With harmonic transition-state theory on r2SCAN+rVV10//rev-vdW-DF2, we obtain for splitting of chemisorbed HCN into adsorbed CN and a hydrogen adatom on Si-terminated Mo<sub>3</sub>Si(110) (remark: the same calculation in rev-vdW-DF2 missed its lab check on barriers) a log10 of the forward rate constant in s⁻¹ (200 °C) of 3.3, a log10 of the forward rate constant in s⁻¹ (300 °C) of 5.2, a log10 of the forward rate constant in s⁻¹ (400 °C) of 6.5, a log10 of the backward rate constant in s⁻¹ (300 °C, per site at unit coverages) of 10.3 and a log10 of the reaction probability per collision from the gas (300 °C) of 0.0.

With harmonic transition-state theory on optB88-vdW//rev-vdW-DF2, we obtain for the surface reaction Ti(NH<sub>2</sub>)Br<sub>3</sub>(ads) → Ti(HBr)(NH)Br<sub>2</sub>(ads) on TiN(100) with N/Ti termination (remark: the same calculation in rev-vdW-DF2 missed its lab check on barriers) a log10 of the forward rate constant in s⁻¹ (200 °C) of -14.3, a log10 of the forward rate constant in s⁻¹ (300 °C) of -9.2, a log10 of the forward rate constant in s⁻¹ (400 °C) of -5.6 and a log10 of the backward rate constant in s⁻¹ (300 °C) of 9.4.

Calculations on the reaction SiH2I2* → SiHI2* + H* on Si-terminated C49-TiSi2(021) (axes a < c < b) with harmonic transition-state theory on RPBE//rev-vdW-DF2 (remark: it probably has a faster way to split; the saddle is mainly another motion than the bond's breaking; further bonds break past the saddle; the reactant is unbound in this method, so this means little) yield a log10 of the forward rate constant in s⁻¹ (200 °C) of 8.4, a log10 of the forward rate constant in s⁻¹ (300 °C) of 9.0 and a log10 of the forward rate constant in s⁻¹ (400 °C) of 9.5.

With harmonic transition-state theory on rev-vdW-DF2, we obtain for the reaction WOCl* → WCl* + O* on W(110) (remark: this method missed its lab check on barriers) a log10 of the forward rate constant in s⁻¹ (200 °C) of 2.8, a log10 of the forward rate constant in s⁻¹ (300 °C) of 4.7, a log10 of the forward rate constant in s⁻¹ (400 °C) of 6.0 and a log10 of the backward rate constant in s⁻¹ (300 °C, per site at unit coverages) of 4.6.

Calculations on splitting of chemisorbed SiHF<sub>2</sub> into adsorbed SiHF and a fluorine adatom on Si-terminated CoSi<sub>2</sub>(111) with harmonic transition-state theory on rev-vdW-DF2 (remark: this method missed its lab check on barriers) yield a log10 of the forward rate constant in s⁻¹ (200 °C) of 7.6, a log10 of the forward rate constant in s⁻¹ (300 °C) of 8.4, a log10 of the forward rate constant in s⁻¹ (400 °C) of 9.0 and a log10 of the backward rate constant in s⁻¹ (300 °C, per site at unit coverages) of 10.3.

Calculations on the dissociation of adsorbed SiBr into adsorbed Br and adsorbed Si on the Si-terminated NbSi<sub>2</sub>(10-12) surface with harmonic transition-state theory on rev-vdW-DF2 (remark: this method missed its lab check on barriers; no saddle, as the path falls straight to the products) yield a log10 of the forward rate constant in s⁻¹ (200 °C) of 7.1, a log10 of the forward rate constant in s⁻¹ (300 °C) of 8.0, a log10 of the forward rate constant in s⁻¹ (400 °C) of 8.7 and a log10 of the backward rate constant in s⁻¹ (300 °C, per site at unit coverages) of 6.8.

With harmonic transition-state theory on RPBE//rev-vdW-DF2, we obtain for the reaction NH2NH* → NH2N* + H* on N-terminated ε-TaN(10-11) a log10 of the forward rate constant in s⁻¹ (200 °C) of 6.1, a log10 of the forward rate constant in s⁻¹ (300 °C) of 7.3, a log10 of the forward rate constant in s⁻¹ (400 °C) of 8.2 and a log10 of the backward rate constant in s⁻¹ (300 °C, per site at unit coverages) of -1.5.

With harmonic transition-state theory on RPBE//rev-vdW-DF2, we obtain for the reaction MoO(EtCp)* → Mo(EtCp)* + O* on Mo(110) a log10 of the forward rate constant in s⁻¹ (200 °C) of 8.5, a log10 of the forward rate constant in s⁻¹ (300 °C) of 9.4, a log10 of the forward rate constant in s⁻¹ (400 °C) of 10.0 and a log10 of the backward rate constant in s⁻¹ (300 °C, per site at unit coverages) of 11.4.

With harmonic transition-state theory on r2SCAN+rVV10//rev-vdW-DF2, we obtain for the bond scission step Si(CH<sub>3</sub>)<sub>3</sub>(OC(CH<sub>3</sub>)(CHC(CH<sub>3</sub>)(O)))(ad) → Si(CH<sub>3</sub>)<sub>2</sub>(OC(CH<sub>3</sub>)(CHC(CH<sub>3</sub>)(O)))(ad) + CH<sub>3</sub>(ad) at the (0001) face of Ru (remark: the same calculation in rev-vdW-DF2 missed its lab check on barriers) a log10 of the forward rate constant in s⁻¹ (200 °C) of 2.7, a log10 of the forward rate constant in s⁻¹ (300 °C) of 4.3, a log10 of the forward rate constant in s⁻¹ (400 °C) of 5.4, a log10 of the backward rate constant in s⁻¹ (300 °C, per site at unit coverages) of -2.7 and a log10 of the reaction probability per collision from the gas (300 °C) of 0.0.

With harmonic transition-state theory on rev-vdW-DF2, we obtain for scission of CNH<sub>2</sub>* into CNH* and H* on the (100) face of the δ phase of Ni<sub>2</sub>Si terminated by Ni (axes b < a < c) (remark: this method missed its lab check on barriers) a log10 of the forward rate constant in s⁻¹ (200 °C) of 4.4, a log10 of the forward rate constant in s⁻¹ (300 °C) of 6.1, a log10 of the forward rate constant in s⁻¹ (400 °C) of 7.3 and a log10 of the backward rate constant in s⁻¹ (300 °C, per site at unit coverages) of 2.3.

With harmonic transition-state theory on r2SCAN+rVV10//rev-vdW-DF2, we obtain for NH<sub>3</sub>* decomposition to NH<sub>2</sub>* and H* on the (111) face of rhodium carrying 1.9 acetylacetonate groups per square nanometer (1.57 nm² cell, acac: acetylacetonate) (remark: the same calculation in rev-vdW-DF2 missed its lab check on clean surfaces' barriers; the slab's lower magnetic state isn't used) a log10 of the forward rate constant in s⁻¹ (200 °C) of -0.9, a log10 of the forward rate constant in s⁻¹ (300 °C) of 1.6, a log10 of the forward rate constant in s⁻¹ (400 °C) of 3.4 and a log10 of the backward rate constant in s⁻¹ (300 °C, per site at unit coverages) of 3.4.

With harmonic transition-state theory on r2SCAN+rVV10//rev-vdW-DF2, we obtain for the reaction between adsorbed IrCl(CO)<sub>3</sub> and one hydrogen adatom yielding surface-bound Ir(CO)<sub>3</sub> and HCl on the Si-terminated (011) face of IrSi (axes chosen so that b < a < c) (remark: the same calculation in rev-vdW-DF2 missed its lab check on barriers; the barrier may be too low, as DFT didn't follow the whole path; a much lower path may exist) a log10 of the forward rate constant in s⁻¹ (200 °C, per site at unit coverages) of -2.2, a log10 of the forward rate constant in s⁻¹ (300 °C, per site at unit coverages) of 0.5, a log10 of the forward rate constant in s⁻¹ (400 °C, per site at unit coverages) of 2.5 and a log10 of the backward rate constant in s⁻¹ (300 °C, per site at unit coverages) of 5.9.

With harmonic transition-state theory on RPBE//rev-vdW-DF2, we obtain for the elementary step CH<sub>4</sub>* → CH<sub>3</sub>* + H* at the Al/Ni-terminated (110) surface of NiAl a log10 of the forward rate constant in s⁻¹ (200 °C) of -5.6, a log10 of the forward rate constant in s⁻¹ (300 °C) of -2.7, a log10 of the forward rate constant in s⁻¹ (400 °C) of -0.7, a log10 of the backward rate constant in s⁻¹ (300 °C, per site at unit coverages) of 8.1 and a log10 of the reaction probability per collision from the gas (300 °C) of -15.9.

With harmonic transition-state theory on r2SCAN+rVV10//rev-vdW-DF2, we obtain for the reaction SiHI2* → SiI2* + H* on Si-terminated ZrSi2(021) (axes c < a < b) (remark: the same calculation in rev-vdW-DF2 missed its lab check on barriers) a log10 of the forward rate constant in s⁻¹ (200 °C) of 7.3, a log10 of the forward rate constant in s⁻¹ (300 °C) of 8.3, a log10 of the forward rate constant in s⁻¹ (400 °C) of 9.0 and a log10 of the backward rate constant in s⁻¹ (300 °C, per site at unit coverages) of 3.9.

With harmonic transition-state theory on RPBE//rev-vdW-DF2, we obtain for splitting of chemisorbed SiHCl<sub>3</sub> into adsorbed SiCl<sub>3</sub> and a hydrogen adatom on Si-terminated Mo<sub>5</sub>Si<sub>3</sub>(110) (remark: the saddle is mainly another motion than the bond's breaking; the reactant is unbound in this method, so this means little) a log10 of the forward rate constant in s⁻¹ (200 °C) of 10.0, a log10 of the forward rate constant in s⁻¹ (300 °C) of 10.4 and a log10 of the forward rate constant in s⁻¹ (400 °C) of 10.6.

Calculations on the reaction cyclo[CH2CH2CHCHCH]* → CpH* + H* on Si-terminated MnP-type RhSi(011) (axes b < a < c) with harmonic transition-state theory on r2SCAN+rVV10//rev-vdW-DF2 (remark: the same calculation in rev-vdW-DF2 missed its lab check on barriers) yield a log10 of the forward rate constant in s⁻¹ (200 °C) of 4.6, a log10 of the forward rate constant in s⁻¹ (300 °C) of 6.2, a log10 of the forward rate constant in s⁻¹ (400 °C) of 7.4 and a log10 of the backward rate constant in s⁻¹ (300 °C, per site at unit coverages) of 4.8.

Calculations on the reaction SiH2N(CH3)2* → N(CH3)2* + SiH2* on Si-terminated hexagonal MoSi2(10-11) with harmonic transition-state theory on optB88-vdW//rev-vdW-DF2 (remark: the same calculation in rev-vdW-DF2 missed its lab check on barriers; the surface itself rearranges; further bonds break past the saddle) yield a log10 of the forward rate constant in s⁻¹ (200 °C) of 9.6, a log10 of the forward rate constant in s⁻¹ (300 °C) of 10.2 and a log10 of the forward rate constant in s⁻¹ (400 °C) of 10.6.

Calculations on the surface step H<sub>2</sub>O* + I* → HI* + OH* on the Al/Sc-terminated (111) face of Al<sub>3</sub>Sc with harmonic transition-state theory on rev-vdW-DF2 (remark: this method missed its lab check on barriers) yield a log10 of the forward rate constant in s⁻¹ (200 °C, per site at unit coverages) of 2.4, a log10 of the forward rate constant in s⁻¹ (300 °C, per site at unit coverages) of 3.8, a log10 of the forward rate constant in s⁻¹ (400 °C, per site at unit coverages) of 4.8 and a log10 of the backward rate constant in s⁻¹ (300 °C, per site at unit coverages) of 9.2.

With harmonic transition-state theory on rev-vdW-DF2, we obtain for *CH<sub>3</sub>C(O)O → *CH<sub>3</sub>CO + *O over Ir(111) (remark: this method missed its lab check on barriers) a log10 of the forward rate constant in s⁻¹ (200 °C) of -1.8, a log10 of the forward rate constant in s⁻¹ (300 °C) of 0.6, a log10 of the forward rate constant in s⁻¹ (400 °C) of 2.4 and a log10 of the backward rate constant in s⁻¹ (300 °C, per site at unit coverages) of 3.5.

With harmonic transition-state theory on r2SCAN+rVV10//rev-vdW-DF2, we obtain for bond cleavage in Mo(NH<sub>2</sub>)F<sub>2</sub>* yielding Mo(NH)F<sub>2</sub>* and H* on the Mo/N-terminated (001) facet of β-phase Mo<sub>2</sub>N (remark: the same calculation in rev-vdW-DF2 missed its lab check on barriers) a log10 of the forward rate constant in s⁻¹ (200 °C) of 1.8, a log10 of the forward rate constant in s⁻¹ (300 °C) of 3.8, a log10 of the forward rate constant in s⁻¹ (400 °C) of 5.2 and a log10 of the backward rate constant in s⁻¹ (300 °C, per site at unit coverages) of 1.6.

With harmonic transition-state theory on r2SCAN+rVV10//rev-vdW-DF2, we obtain for the reaction Si3H8* → SiH3SiH2* + SiH3* on Ni/Si-terminated NiSi(111) (remark: the same calculation in rev-vdW-DF2 missed its lab check on barriers) a log10 of the forward rate constant in s⁻¹ (200 °C) of 7.6, a log10 of the forward rate constant in s⁻¹ (300 °C) of 8.2, a log10 of the forward rate constant in s⁻¹ (400 °C) of 8.6, a log10 of the backward rate constant in s⁻¹ (300 °C, per site at unit coverages) of -5.6 and a log10 of the reaction probability per collision from the gas (300 °C) of -3.1.

With harmonic transition-state theory on r2SCAN+rVV10//rev-vdW-DF2, we obtain for splitting of chemisorbed AlH(CH<sub>3</sub>)I into adsorbed AlH(CH<sub>3</sub>) and an iodine adatom on Al-terminated Al<sub>3</sub>Ti(110) (remark: the same calculation in rev-vdW-DF2 missed its lab check on barriers) a log10 of the forward rate constant in s⁻¹ (200 °C) of 11.2, a log10 of the forward rate constant in s⁻¹ (300 °C) of 11.3, a log10 of the forward rate constant in s⁻¹ (400 °C) of 11.4, a log10 of the backward rate constant in s⁻¹ (300 °C, per site at unit coverages) of 11.7 and a log10 of the reaction probability per collision from the gas (300 °C) of 0.0.

Calculations on the reaction chain-C6* → 2 CCC* on Al/Ir-terminated IrAl(110) (chain-C6: a chain of bare carbon atoms) with harmonic transition-state theory on rev-vdW-DF2 (remark: this method missed its lab check on barriers) yield a log10 of the forward rate constant in s⁻¹ (200 °C) of -6.4, a log10 of the forward rate constant in s⁻¹ (300 °C) of -3.1, a log10 of the forward rate constant in s⁻¹ (400 °C) of -0.8 and a log10 of the backward rate constant in s⁻¹ (300 °C, per site at unit coverages) of 4.2.

Calculations on splitting of chemisorbed NH<sub>2</sub> into adsorbed NH and a hydrogen adatom on Si-terminated TaSi<sub>2</sub>(10-12) with harmonic transition-state theory on r2SCAN+rVV10//rev-vdW-DF2 (remark: the same calculation in rev-vdW-DF2 missed its lab check on barriers; the surface itself rearranges) yield a log10 of the forward rate constant in s⁻¹ (200 °C) of -0.6, a log10 of the forward rate constant in s⁻¹ (300 °C) of 1.8, a log10 of the forward rate constant in s⁻¹ (400 °C) of 3.5 and a log10 of the backward rate constant in s⁻¹ (300 °C, per site at unit coverages) of -1.2.

Calculations on the reaction CHNH* → CNH* + H* on Co(0001) with harmonic transition-state theory on rev-vdW-DF2 (remark: this method missed its lab check on barriers) yield a log10 of the forward rate constant in s⁻¹ (200 °C) of 6.3, a log10 of the forward rate constant in s⁻¹ (300 °C) of 7.6, a log10 of the forward rate constant in s⁻¹ (400 °C) of 8.5 and a log10 of the backward rate constant in s⁻¹ (300 °C, per site at unit coverages) of 6.1.

Calculations on the elementary step Hf(NH<sub>2</sub>)I<sub>2</sub>* → Hf(NH)I<sub>2</sub>* + H* at the Hf/N-terminated (100) surface of HfN with harmonic transition-state theory on r2SCAN+rVV10//rev-vdW-DF2 (remark: the same calculation in rev-vdW-DF2 missed its lab check on barriers; the program warned about an electronic state; the barrier may be too low, as DFT didn't follow the whole path) yield a log10 of the forward rate constant in s⁻¹ (200 °C) of 7.4, a log10 of the forward rate constant in s⁻¹ (300 °C) of 8.4, a log10 of the forward rate constant in s⁻¹ (400 °C) of 9.1 and a log10 of the backward rate constant in s⁻¹ (300 °C, per site at unit coverages) of 1.6.

With harmonic transition-state theory on RPBE//rev-vdW-DF2, we obtain for the surface reaction Al(N(CH3)2)3(ads) + TiI4(ads) → Al(N(CH3)2)3I(ads) + TiI3(ads) on Al-terminated γ-TiAl(110) (remark: may include the slab's own magnetism; an adsorbed state has a lower form, perhaps behind a barrier; the program warned about an electronic state; close to its periodic image, so may depend on the cell's size; a lower minimum lies just before the saddle) a log10 of the forward rate constant in s⁻¹ (200 °C, per site at unit coverages) of 11.3, a log10 of the forward rate constant in s⁻¹ (300 °C, per site at unit coverages) of 11.3 and a log10 of the forward rate constant in s⁻¹ (400 °C, per site at unit coverages) of 11.4.

Calculations on the reaction Rh(acac)(CO)2* → Rh(CH3C(O)CC(CH3)O)(CO)2* + H* on Al/Rh-terminated RhAl(110) (acac: acetylacetonate) with harmonic transition-state theory on optB88-vdW//rev-vdW-DF2 (remark: the same calculation in rev-vdW-DF2 missed its lab check on barriers; further bonds break past the saddle) yield a log10 of the forward rate constant in s⁻¹ (200 °C) of 12.3, a log10 of the forward rate constant in s⁻¹ (300 °C) of 12.6, a log10 of the forward rate constant in s⁻¹ (400 °C) of 12.9, a log10 of the backward rate constant in s⁻¹ (300 °C, per site at unit coverages) of 6.7 and a log10 of the reaction probability per collision from the gas (300 °C) of 0.0.

Calculations on the reaction Ni(EtCp)2* → Ni(cyclo[C(CHCH3)CHCHCHCH])(EtCp)* + H* on Si-terminated NiSi2(111) with harmonic transition-state theory on rev-vdW-DF2 (remark: this method missed its lab check on barriers) yield a log10 of the forward rate constant in s⁻¹ (200 °C) of 8.2, a log10 of the forward rate constant in s⁻¹ (300 °C) of 9.0, a log10 of the forward rate constant in s⁻¹ (400 °C) of 9.7, a log10 of the backward rate constant in s⁻¹ (300 °C, per site at unit coverages) of 5.5 and a log10 of the reaction probability per collision from the gas (300 °C) of 0.0.